Computed values

compound; space group; case; theory; remark; result
the reactant complex of the gas-phase protolysis MoF6 + (CH3)2NNH2 → Mo(CH3N(CH3)NH)F5 + HF; -; singlet; r2SCAN-D4//ωB97X-D3(BJ); not checked against measurements; relative enthalpy ΔH at 298 K (isolated reactants taken as zero) -73.0 kJ/mol
NiSb2; Pnnm; r2SCAN structure, axes c < a < b; LAK; -; mean Fermi velocity vF 7.08 ×10⁵ m/s
a-HfO2 slab with 6.7 surface OH per nm²; -; "(cyclopentadienyl)tris(dimethylamido)hafnium adsorbed on a full inhibitor layer of butanethiol (bound by BuSH + OH* → C4H9S* + H2O; 3.3 per nm²), less one molecule per cell,, simulation cell cross-section 1.19 nm²"; r2SCAN+rVV10; "not checked against measurements; one patch of a glass that a learned potential made"; non-dissociative adsorption energy (negative if bound) -0.78 eV
solid Sc(C7H9O2)3 (C7H9O2 has SMILES CC(=O)C1=C([O-])CCC1); -; P21/c molecular solid, 4 f.u. in each primitive cell, hypothetical packing borrowed from the analogous aluminum compound; PBE0-D4//rev-vdW-DF2; the same calculation in rev-vdW-DF2 missed its lab check on differences between like compounds; "static sublimation energy without vibrational contributions 168.2 kJ/mol; Δ_subH at 298 K (approximated by static Δ_subE − 2RT) 163.2 kJ/mol; D4 contribution to ΔE_sub (static) 175.4 kJ/mol"
free-standing (001) slab of polar orthorhombic (Pca21) Hf0.5Zr0.5O2 with 6 cation layers; -; polar axis c, Hf and Zr in alternate planes, 1×2 cell, with 2 × (OH⁻ added on the positive face and H⁺ added on the negative face), doped with 2 La for Hf and 1 O vacancy per 53 Å² cell, dopants in the outermost cation layer at the polarization's positive face; r2SCAN+rVV10; "not checked against measurements; includes a lasting rearrangement of the host; sensitive to the arrangement of H"; dopant-induced shift in the vacuum-level step ΔE_vac (P+ surface minus P− surface) -0.34 eV
clean Si(001)-2x1, rebonded SB-stepped; -; reaction H2O(g) → OH* + H* (dissociative adsorption) at the two atoms of the upper terrace's last dimer (bare Si and bare Si), periodic surface cell, 4.73 nm²; HSE06-D3(BJ)//r2SCAN+rVV10; "r2SCAN+rVV10 missed its lab check on barriers; the steps were kept buckled, though a level form with spins is lower in some methods"; "activation barrier from the adsorbed state 0.53 eV; saddle-point energy relative to the separated reactants -0.39 eV; activation energy for the back reaction 2.08 eV"
trigonal Ta2N; P-3m1; random distribution of tantalum vacancies, 12.1 defects per 100 lattice sites, i.e. 18% of the Ta sublattice; DFT (PBEsol); -; "shortest N–N distance 2.78 Å; closest N···Ta contact 1.89 Å; shortest Ta–Ta distance 2.80 Å"
polar Pca2₁ HfO2 containing Nd on 12.5% of cation sites together with compensating O-site vacancies on 3.12% of O sites; -; no applied stress, random alloy modelled by one Hf28Nd4O62 SQS, single-domain, axis convention: 1 the longest axis, 3 parallel to P on the fluorite-referenced branch; DFT (PBEsol); "not checked against measurements; the polar phase is strongly distorted"; "piezoelectric charge coefficient (d33) -0.4 pm/V; piezoelectric charge coefficient (d31) 0.6 pm/V; piezoelectric charge coefficient (d32) -1.3 pm/V; piezoelectric charge coefficient (d15) 4.4 pm/V; piezoelectric charge coefficient (d24) 10.0 pm/V; effective thin-film piezoelectric constant d33,f, clamped in plane, along c -0.72 pm/V"
a-InGaZnO (In:Ga:Zn = 1:3:6); -; "O atom (neighbours Ga at 1.84 Å (which has 4 O), Zn at 1.89 Å (3 O), In at 2.06 Å (5 O); 2.56 Å from the defect) at an O vacancy (charge +2; the missing O was bonded to 1 In and 3 Zn; nearest metals Zn at 2.2 Å, In at 2.4 Å, Zn at 2.8 Å, Ga at 3.0 Å and Zn at 3.0 Å)"; r2SCAN with half a core hole; "such values missed their lab check; a learned potential made the glass"; "change in oxygen K-edge X-ray absorption onset energy from that of the same atom without the defect 0.24 eV; centre-of-gravity shift of the O K-edge absorption spectrum with respect to the same atom in the defect-free cell -0.24 eV"
the reaction CH3CCH* → CH3CC* + H* on Si-terminated C49-TiSi2(021) (axes a < c < b); -; -; rev-vdW-DF2; not checked against measurements; reaction energy for separately adsorbed reactants and products 0.02 eV
the aqueous reaction HCl + Ge(OH)2(GeH3)2 → GeH4 + GeCl(OH)2(GeH3); -; undissociated molecules at 1 mol/L in pure water, no explicit solvent; LC-ωPBE-D3(BJ)/SMD//B3LYP-D4; checked against only a few measurements; Gibbs free energy of reaction at 25 °C -55.9 kJ/mol
AuAl; P21/m; Al on Au's site paired with one Au vacancy, cell with β = 92°; r2SCAN meta-GGA; "not checked against measurements; a lower path may exist"; "ΔVm (b axis) 1.8 Å^3; Vineyard attempt frequency along b 3.1 THz; unstable-mode frequency (magnitude) at the saddle point for diffusion along the b axis 1.1 THz"
otherwise H-covered Si(001)-2×1; -; "reaction Ge2H6(g) → GeH3* + GeH3* (dissociative adsorption; GeH3 goes to the Ge atom and GeH3 to the Si atom) at neighbouring atoms of two dimers in one row (bare Si and bare Ge), 2.36 nm² cell"; transition-state theory on rev-vdW-DF2//r2SCAN+rVV10; r2SCAN+rVV10 missed its lab check on barriers; "lg(k/s⁻¹), adsorbed state → TS, at 800 °C 9.6; lg(k/s⁻¹), adsorbed state → TS, at 1000 °C 10.0"
amorphous GaZnO_x (Ga/Zn = 1/5); -; "O atom (bonded to 4 Zn; 3.60 Å from the defect) at interstitial H (charge -1; as H on metal; nearest metals Zn at 1.6 Å, Zn at 1.7 Å, Zn at 3.2 Å, Zn at 3.2 Å and Zn at 3.2 Å)"; r2SCAN meta-GGA; "such values missed their lab check; a learned potential made the glass; usually not the lowest form at this charge"; "NQCC C_Q for ¹⁷O 1.73 MHz; electric-field-gradient (EFG) asymmetry η 0.26"
aqueous equilibrium HF ⇌ F⁻ + H⁺; -; -; r2SCAN-D4/SMD//B3LYP-D4 with no outer waters and a literature proton hydration energy; "the same calculation in ωB97M-V/SMD missed its lab check; the method's mean absolute error on like measurements is 3.4 log units"; pKa value at 25 °C 13.5
amorphous In-Ga-Zn oxide (In:Ga:Zn = 1:3:2); -; "Ga atom (bonded to 4 O; 3.15 Å from the defect) at an O vacancy holding two H (charge 0; as two H on metals; the missing O was bonded to 2 Ga and 1 Zn; nearest metals Ga at 1.9 Å, Ga at 2.0 Å, Zn at 2.2 Å, Ga at 3.1 Å and Ga at 3.2 Å)"; LAK on r2SCAN geometries; "such values missed their lab check; a learned potential made the glass"; NQCC C_Q for Ga-71 -8.9 MHz
methylated amorphous SiO2 (a model of SiOCH), with 2.8 Si-CH3 and 1.4 OH per nm², carrying the product of Ru(chd)(CO)3 → Ru(chd)(CO)2* + CO; -; H2 adsorbed, 1.45 nm² cell; ωB97M-V//r2SCAN+rVV10; "not checked against measurements; one patch of a glass that a learned potential made; the slab may have a lower form"; non-dissociative adsorption energy (negative if bound) -0.10 eV
InGaZnO4 in the amorphous state; -; "H atom (neighbours Ga at 2.09 Å (which has 3 O); nearest O at 2.67 and 2.75 Å; H at 0.774 Å) at an O vacancy holding two H (charge +1; as H2; the missing O was bonded to 2 In and 1 Ga; nearest metals In at 2.1 Å, Ga at 2.3 Å, In at 3.0 Å, Ga at 3.7 Å and Ga at 3.8 Å)"; LAK on r2SCAN geometries; "not checked against measurements; a learned potential made the glass; it may ionize in a larger cell; this form is never the stable one in HSE06"; "A_iso(¹H) -13.2 MHz; ¹H hyperfine coupling tensor principal component (smallest in magnitude) 8.1 MHz; ¹H HFCC (intermediate-magnitude principal component) -23.8 MHz; largest-magnitude principal value of the ¹H hyperfine tensor -23.9 MHz"
dissociation of adsorbed CH2C(O)CHC(C)O into adsorbed CH2C(O)CHCC and O on Co(0001); -; -; RPBE//rev-vdW-DF2; not checked against measurements; reaction energy for separately adsorbed reactants and products -0.66 eV
O-vacancy defect in a-In-Ga-Zn-O of metal composition In:Ga:Zn = 2:1:3 (atomic); -; mean value over the sites; HISS + transition-state theory with r2SCAN prefactors; "a learned potential made the glass; not checked against measurements"; "log10(k/s⁻¹) for the lowest-barrier vacancy jump at 100 °C, q = +2 4.9; log10(k/s⁻¹) for the lowest-barrier vacancy jump at 250 °C, q = +2 7.2; log10(k/s⁻¹) for the lowest-barrier vacancy jump at 400 °C, q = +2 8.4"
orthorhombic HfAl; Cmcm; vacant Al site; r2SCAN meta-GGA; this method missed its lab check on diffusion in compounds; defect formation energy (effective), E_f^eff, for the on-stoichiometry crystal at 300 °C 2.27 eV
the aqueous cleavage of the Sn-O bond of Sn(CH3)(OH)2-OSn(OH)2CH3 (a cluster model of a tin-oxo resist) by H3PO4; -; 3 further explicit waters, etchant at 1 mol/L, an alternative to the lowest path found, a path on which the metal first binds the new group; ωB97M-V/C-PCM//B3LYP-D4; "this method missed its lab check; rough, as a constrained structure stands in for a saddle; the metal has fewer neighbors than in many solids, so may react far more easily than its film; the metal may hold too few waters; ωB97M-V's barriers on metals are below measured ones; forms with a further bridge, which can be much lower, were left out"; ΔG‡ at 25 °C (maximum rise in G from the reactants or any prior minimum) 53.2 kJ/mol
sinoite (Si2N2O); -; defect pair of a C dopant on a N site and a C dopant on a N site, charge 0, C1 symmetry, atom: one of the defect's two C, with 3 Si as neighbours; RPBE at r2SCAN's lattice; -; ωE (stiffest axis, all other atoms clamped) 895 cm^-1
surface reaction CH3CH2CH* → CH3CH2C* + H* on the Si-terminated PtSi(011) surface (axes b < a < c); -; -; harmonic transition-state theory on r2SCAN+rVV10//rev-vdW-DF2; "the same calculation in rev-vdW-DF2 missed its lab check on barriers; the surface itself rearranges"; log10 of the reverse rate constant in s⁻¹ at 300 °C, per site at unit coverages 1.4
orthorhombic HfZrO4; Cmmm; As interstitial; DD-RSH-CAM; "a lower state may be missing; a charge may not be stable; this method missed its lab check on levels"; "zero-phonon line for hole capture in charge state -4 5.76 eV; Franck–Condon relaxation energy on hole trapping by the -4 charge state 0.65 eV; average phonon energy for hole capture in charge state -4 64 meV; lower bound on the Huang–Rhys factor S for hole capture in charge state -4 10.1; classical nonradiative hole-trapping barrier (defect charge -4 before capture) 10.08 eV; vertical emission energy for radiative hole capture by the -4 state 5.11 eV"
gas-phase dissociative electron attachment e⁻ + GeMeI → GeMe⁻ + I; -; -; B2GP-PLYP-D3(BJ)//ωB97X-D3(BJ); not checked against measurements; 0 K thermochemical threshold energy 2.18 eV
gas-phase ion-pair formation e⁻ + Ni(CO)3(NMe3) → Ni(CO)2(NMe3)⁻ + CO⁺ + e⁻; -; -; B2GP-PLYP-D3(BJ)//ωB97X-D3(BJ); "not checked against measurements; the double hybrid and the other functionals disagree; spin-contaminated"; 0 K thermochemical threshold energy 17.66 eV
the aqueous oxidation of the Si-H bond of Si(GeH3)2(SiH3)-H (a cluster model of SiGe) by H2O2; -; 3 further explicit waters, etchant at 1 mol/L, multistep oxidation; r2SCAN-D4/SMD//B3LYP-D4; "this method missed its lab check; the change with temperature is unreliable"; log10 of the Eyring rate constant per bond (s⁻¹) at 80 °C and 1 M etchant -3.3
polar orthorhombic (Pca21) Hf0.5Zr0.5O2 with Al on 6.25% of the cation sites, compensating vacancies on 1.56% of the O sites and uncompensated vacancies on 1.56% of the O sites; -; stress-free, one quasi-random Hf15Zr15Al2O62 cell, lowest unconstrained path found for polarization reversal in 32 formula units; r2SCAN+rVV10; the saddle is unconfirmed; "transition-state cell volume normalized per cation site 32.86 Å^3; computed band gap (at the transition state) 1.8 eV"
the reaction Mo(NH2)Br3* → Mo(HBr)(NH)Br2* on Mo/N-terminated β-Mo2N(001); -; -; RPBE//rev-vdW-DF2; this method puts whole depositions too far uphill; reaction energy for separately adsorbed reactants and products 2.27 eV
the gas-phase dissociative electron attachment e⁻ + BOI → BO⁻ + I; -; -; CCSD(T)//ωB97X-D3(BJ); not checked against measurements; 0 K thermochemical threshold energy 0.99 eV
hexagonal Ti5Si3; P63/mcm; interstitial O diffusion, fastest direction: [001]; RPBE + harmonic transition-state theory on rescaled r2SCAN geometries and vibrations; not checked against measurements; "log10 of the diffusion coefficient in m²/s at 100 °C -36.6; log10 of the diffusion coefficient in m²/s at 400 °C -23.2; log10 of the diffusion coefficient in m²/s at 800 °C -16.9; diffusion Ea (local Arrhenius slope, 400 °C) 2.23 eV; common logarithm of the diffusion frequency factor D₀ in m²/s at 400 °C -6.5"